Formula  Symmetry  Case  Theory  Remark  Result
the reaction Ru(C6H6)(chd)(g) + 3 [AlH(CH3)2]2(g) → RuAl6(s) + 2 C6H6(g) + 1/2 H2(g) + 5 CH3(g) + 7 CH4(g)  -  chd: 1,3-cyclohexadiene  RPBE//rev-vdW-DF2  this method missed its lab check, putting depositions too far uphill  reaction energy without zero-point or thermal corrections 1.49 eV; ΔG at 200 °C with each gas at 1 bar -4.83 eV; ΔG at 300 °C with each gas at 1 bar -6.08 eV; ΔG at 400 °C with each gas at 1 bar -7.31 eV
an interstitial O2 molecule in amorphous InGaZnO4 of low density (5.53 g/cm³)  -  charge -2, as a peroxide ion, with O bonded to Zn at 2.01 Å, In at 2.25 Å, and O bonded to Zn at 1.99 Å, In at 2.27 Å  r2SCAN meta-GGA  a learned potential made the glass; in a larger cell the conduction band may take its electrons  d_O–O 1.491 Å; largest harmonic vibrational wavenumber with only the defect atoms free to move 858 cm⁻¹; mean q_Bader of that O -0.69 e
diamond cubic Si  Fd-3m  Zr on Si's site, in its lowest form at each charge  HSE06 hybrid DFT  -  lowest principal elastic dipole moment at charge 0 (positive sign: defect expands the lattice) -7.8 eV; intermediate eigenvalue of the elastic dipole tensor in charge state 0 (positive for lattice expansion) 9.6 eV; P1 in the 0 charge state (elastic dipole principal values ordered P1 ≥ P2 ≥ P3, positive for dilatation of the crystal) 9.6 eV
In-Ga-Zn oxide (amorphous, 1:2:1 metal atomic ratio)  -  O atom (bonded to 1 In and 2 Ga; 3.03 Å from the defect) at an O vacancy (charge 0; the missing O was bonded to 1 In, 2 Ga and 1 Zn; nearest metals Ga at 1.6 Å, In at 1.6 Å, Zn at 1.9 Å, Ga at 3.2 Å and Ga at 3.2 Å)  LAK on r2SCAN geometries  such values missed their lab check; a learned potential made the glass; includes a lasting rearrangement of the glass  C_Q(¹⁷O) 4.96 MHz
gas-phase dissociative ionization e⁻ + iPr → C3H6⁺ + H + 2 e⁻  -  parent molecule: isopropyl radical  r2SCAN-D4//ωB97X-D3(BJ)  not checked against measurements  thermodynamic energy threshold E_thr at 0 K 11.06 eV
polar orthorhombic (Pca21) HfO2 with Sc on 18.8% of the cation sites and compensating vacancies on 4.69% of the O sites  -  stress-free, one quasi-random Hf26Sc6O61 cell, single domain, axis 1 the long one and 3 along the polarization as counted from fluorite  DFT-LDA  not checked against measurements; the polar phase is strongly distorted; a more distorted form of the stress-free polar phase is lower  piezoelectric stress coefficient e31 5.62 C m⁻²; piezoelectric stress coefficient e32 0.42 C m⁻²; piezoelectric stress coefficient e15 0.27 C m⁻²; piezoelectric stress coefficient e24 1.16 C m⁻²
amorphous-phase Ga2O3  -  O atom (bonded to 3 Ga; 3.19 Å from the defect) at interstitial H (charge -1; as a hydroxyl; nearest metals Ga at 2.4 Å, Ga at 2.7 Å, Ga at 3.6 Å, Ga at 3.7 Å and Ga at 3.7 Å)  r2SCAN meta-GGA  not checked against measurements; a learned potential made the glass; metals trap two of the electrons, and in HSE06 such forms are almost never as stable as charge +1; without the cell's charged background, about 0.2 eV higher per unit of positive charge; with the core hole its sign may differ  initial-state O 1s core-level binding energy shift relative to the O average in the defect-free film -0.05 eV; initial-state contribution to the O 1s binding energy shift, referenced to the same atom with no defect present 0.14 eV
amorphous SiO2 with 4.1 OH/nm²  -  reaction [C3H8Si]H* + RuO4 → [C3H8Si]ORuO2(OH)* at a full inhibitor layer of (dimethylamino)trimethylsilane (bound by SiMe3(NMe2) + H* → SiC3H9* + C2H7N; 2.8 per nm²), less one molecule per cell,, 1.45 nm² cell  r2SCAN+rVV10  one patch of a glass that a learned potential made; the slab has a lower form  net Bader charge of the reacting C atom at the TS -0.74 e; net Bader charge of the reacting H atom at the TS 0.40 e
the gas-phase dissociative electron attachment e⁻ + Te(OH)(OMe) → Te(OMe)⁻ + OH  -  -  B2GP-PLYP-D3(BJ)//ωB97X-D3(BJ)  not checked against measurements  thermodynamic energy threshold E_thr at 0 K 1.00 eV
monoclinic HfO2  P21/c  Ir on Hf's site, net spin 0 μB at charge -5 and 1 μB at charge -6, in a metastable form at charge -5  r2SCAN meta-GGA  the same atoms are lower as another defect; an unsure charge correction; one charge would lose its carrier to a band; the host also self-traps holes; from an extrapolated curve; such barriers missed their lab check, and real ones can be far lower  hole capture barrier from Marcus theory (initial charge state -6) 2.21 eV
gaseous Os(OH)2  -  name: dihydroxoosmium  ωB97X-D3(BJ)  a ground state's spin is unsure  Hirshfeld charge on Os 0.21 e; Hirshfeld charge per hydroxo ligand -0.10 e; Hirshfeld spin population on the Os atom 1.83; spin population on each coordinated hydroxide from Hirshfeld analysis 0.08
tetragonal molybdenum disilicide (MoSi2)  No. 139  S on the Si site (S_Si)  RPBE + defect scattering theory  not checked against measurements; only the initial slope, as a whole at.% may add far less; may not be converged with the cell's size  average residual resistivity per at.% over crystal directions, dilute limit 47.1 μΩ cm per at.%
β-Si3N4(0001) surface with 6.0 NH2 groups and 6.0 NH groups per nm²  -  etch step (*N)2(*NH)HfF + HF(g) → (*N)2HfF2···*NH2 (HF adding across the Hf-N back bond (to *NH); Hf in place of the reacting Si atom; the site also has a dative bond to *NH), 1.50 nm² cell  HSE06-D3(BJ)//r2SCAN+rVV10  -  calculated energy gap Eg of the thin slab with its surface states prior to the reaction 4.33 eV; vacuum-referenced highest occupied eigenvalue of the slab prior to the step -5.16 eV; pre-reaction lowest unoccupied energy level of the slab with respect to vacuum -0.83 eV; calculated thin-slab energy gap at the reaction saddle point, taking surface states into account 4.43 eV; calculated Eg of the thin slab with adsorbed products, surface states included 4.52 eV
Mo(C6H6)2 on NH-precovered Mo(110) (4.6 NH/nm²)  -  1.75 nm² cell  optB88-vdW//rev-vdW-DF2  the same calculation in rev-vdW-DF2 missed its lab check on clean surfaces  Ead (negative = bound) -1.31 eV; adsorption energy relative to that on the clean surface (positive = destabilized) 0.57 eV
Ni-for-Ru substitution at the Σ5 (310)[001] symmetric tilt grain boundary in RuAl of CsCl type  -  substituting for Ru 2.5 Å from the boundary plane, one solute atom per 0.84 nm²  r2SCAN meta-GGA  not checked against measurements  impurity segregation energy with respect to a substitutional lattice site in bulk RuAl (negative if bound) 0.28 eV
surface reaction CF3C(O)CCOH_ads → CF3C(O)CCO_ads + H_ads on single-crystal Ir(211)  -  -  harmonic transition-state theory on optB88-vdW//rev-vdW-DF2  the same calculation in rev-vdW-DF2 missed its lab check on barriers  decadic logarithm of the forward rate coefficient in s⁻¹ at 200 °C 6.6; decadic logarithm of the forward rate coefficient in s⁻¹ at 300 °C 7.8; decadic logarithm of the forward rate coefficient in s⁻¹ at 400 °C 8.6; log₁₀(k_−1/s⁻¹), reverse step, per site with θ = 1 for each reacting adsorbate, T = 300 °C 2.7; common logarithm of the reaction probability per molecule striking the surface from the gas at 300 °C 0.0
isolated system of one neutral boron atom and one neutral carbon atom  -  lowest electronic state found, classical scattering by the repulsive part of the potential, by centre-of-mass energy  scalar-relativistic PBE0  not checked against measurements  momentum-transfer cross section at 100 eV 1.05 Å²; momentum-transfer cross section at 300 eV 0.449 Å²; momentum-transfer cross section at 1000 eV 0.156 Å²; momentum-transfer cross section at 3000 eV 0.0469 Å²
aluminum arsenide (AlAs)  -  diffusion of interstitial O, path: the lowest for long-range travel, charge 0  DFT (PBEsol)  a rival form or path lies close; not checked against measurements  migration volume (positive if pressure raises the barrier) -9.1 Å^3; strain derivative of the migration barrier for biaxial strain in the (001) plane (tensile positive), minimum over orientations 35 meV/%; strain derivative of the migration barrier for biaxial strain in the (001) plane (tensile positive), maximum over orientations 48 meV/%; lower limit over orientations of the slope of hopping barrier versus tensile strain, uniaxial loading along [110] 0 meV/%; max. dE_m/dε over orientations (uniaxial stress ∥ [110], tensile ε > 0) 34 meV/%
rhombohedral Rh3Se8  No. 148  r2SCAN structure  LAK + Boltzmann transport with a constant mean free path  the same calculation in r2SCAN missed its lab check; so anisotropic that a polycrystal's value can lie far from the mean  nH(295 K) from the magnitude of the mean Hall coefficient 0.402 ×10²² cm⁻³; Hall mobility per nm of mean free path at 295 K 4.13 cm²/(V s)
H-terminated Ge(100)-(2×1) (one H per dimer atom)  -  etch step (*Ge)2(*GeH)GeH + HF(g) → (*Ge)(*GeH)GeHF + *GeH (HF breaking the Ge-Ge back bond), 1.28 nm² cell  r2SCAN+rVV10  not checked against measurements  adsorption energy ΔE_ads of the unreacted species (more negative = more strongly bound) -0.24 eV; E(product) − E(separated reactants) 0.36 eV
F in place of one N atom 2.4 Å below the N-terminated ε-TaN(10-11) surface  -  -  BEEF-vdW on rescaled rev-vdW-DF2 geometries  the same calculation in rev-vdW-DF2 missed its lab check on pure metals; magnetic, but relaxed without spin; metastable, as the impurity lies over 1 eV lower away from the site  substitution energy (F taken from gaseous HF minus ½ H2, N returned to gaseous NH3 minus 3/2 H2) 3.23 eV; segregation energy E_seg with respect to the same type of site at a depth of 4.8 Å (negative if this site is favoured) -0.33 eV
CH2CH adsorbed on Si-terminated C49-TiSi2(021) (axes a < c < b)  -  -  rev-vdW-DF2  this method missed its lab check  formation energy w.r.t. CH4(g) + H2(g) 1.52 eV
bare Co(0001)  -  reaction [C4H9S]* + HfCl4 → Cl* + [C4H9S]HfCl3 at a full inhibitor layer of butanethiol (bound by BuSH → C4H9S* + ½ H2; 6.1 per nm²), 1.47 nm² cell, gas at 10 Pa  transition-state theory on r2SCAN+rVV10  not checked against measurements; a higher saddle may lie on the way; an inhibitor lifts off the surface, over an unknown barrier; an unconfirmed saddle; with estimated vibrations  Arrhenius activation energy Ea with the adsorbed state as initial state, T = 250 °C 1.75 eV; log10 of the attempt frequency for reaction from the adsorbed state in s⁻¹ at 250 °C 12.1; lg(k/s⁻¹) for the reaction starting from the adsorbed state, 250 °C -4.7; decadic logarithm of the reverse reaction rate constant, k in s⁻¹, at 250 °C 2.7; log10 of the reactive sticking probability at 250 °C -19.4
an isolated pair of neutral Ti and Se atoms  -  lowest electronic state found, head-on collision, by centre-of-mass energy  scalar-relativistic Hartree-Fock  not checked against measurements  minimum interatomic separation R_min in a collision at 1 eV 1.868 Å; minimum interatomic separation R_min in a collision at 3 eV 1.776 Å; minimum interatomic separation R_min in a collision at 10 eV 1.583 Å; minimum interatomic separation R_min in a collision at 30 eV 1.335 Å; minimum interatomic separation R_min in a collision at 100 eV 1.041 Å; minimum interatomic separation R_min in a collision at 300 eV 0.788 Å
P42/nmc tetragonal HfO2 containing 3.12% cerium on the metal sites  -  stress-free, one quasi-random Hf31CeO64 cell  r2SCAN+rVV10  -  mass density 10.475 g/cm3; effective polar phonon wavenumber 148 cm⁻¹
bare amorphous Al2O3  -  reaction HfCl4 → HfCl3* + Cl*, 1.11 nm² cell, gas at 10 Pa  transition-state theory on HSE06-D3(BJ)//r2SCAN+rVV10  r2SCAN+rVV10 missed its lab check on sticking probabilities; one patch of a glass that a learned potential made  Arrhenius activation energy Ea with the adsorbed state as initial state, T = 250 °C 0.46 eV; lg(k/s⁻¹) for the reaction starting from the adsorbed state, 250 °C 7.7; decadic logarithm of the reverse reaction rate constant, k in s⁻¹, at 250 °C 5.8; log10 of the forward rate per site in s⁻¹ at 250 °C, ignoring the reverse reaction 4.1
gas-phase dissociative ionization e⁻ + SiH3(CH2SiMe3) → SiH3 + CH2SiMe3⁺ (rearranged) + 2 e⁻  -  -  r2SCAN-D4//ωB97X-D3(BJ)  not checked against measurements  thermodynamic energy threshold E_thr at 0 K 10.00 eV
HCl attack on a GeCl3-OGeH3 cluster representing GeO2 with Ge–O bond rupture in aqueous medium  -  3 further explicit waters, etchant at 1 mol/L, its parts already together, associative path  PBE0-D3(BJ)/SMD//B3LYP-D4  this method missed its lab check  Gibbs free energy of the product complex relative to the separated reactants at 25 °C 31.7 kJ/mol
gaseous tricarbonyl(methylcyclopentadienyl)manganese (Mn(MeCp)(CO)3)  -  O atom (bonded to C; one of 3 alike), isolated molecule  PBEsol ΔSCF on r2SCAN+rVV10 geometries  its lab check passed, but lacked some of these elements  EB(O 1s) (E_vac = 0, calibrated to one experimental line) 538.76 eV; O 1s core-level shift with respect to O bound to 2 H atoms in gaseous H2O -1.14 eV
CH3NHCCH* → CH3NCCH* + H* on Al/Co-terminated CoAl(110)  -  -  optB88-vdW//rev-vdW-DF2  not checked against measurements  reaction energy for separately adsorbed reactants and products -0.10 eV
monoclinic zirconium oxide  -  S on the O site (S_O), on the O site with 3 Zr neighbours at a mean 2.09 Å, net spin 1 μB at charge +3 and 0 μB at charge +2, in a metastable form at charge +2  DD-r2SCAN + one-dimensional multiphonon theory with HSE06 coupling  it has rearranged away from the named sites; one charge is never the lowest (negative U); the host also self-traps holes; the repulsion is overstated; such values missed their lab check badly, and real capture can be far faster  direct multiphonon hole capture cross-section at 300 K, charge state +2 7.8e-20 cm²
gas-phase reaction SnBr4 + HF → SnFBr3 + HBr  -  -  transition-state theory on PBE0-D3(BJ)  not checked against measurements; the barrier from the reactants' complex may be much higher  log10 of the pseudo-first-order rate coefficient (s⁻¹) at 200 °C under 100 Pa of the co-reactant -4.5; log10 of the pseudo-first-order rate coefficient (s⁻¹) at 300 °C under 100 Pa of the co-reactant -3.1; log10 of the pseudo-first-order rate coefficient (s⁻¹) at 400 °C under 100 Pa of the co-reactant -2.1